Computed values

| crystal | space group | functional | site-projected magnetic moment of Mn [Bohr magnetons] | site-projected magnetic moment of Co [Bohr magnetons] |
|---|---|---|---|---|
| cubic Mn3Co8Si5 | Pm-3m | DFT-r2SCAN | 3.19 | 1.05 |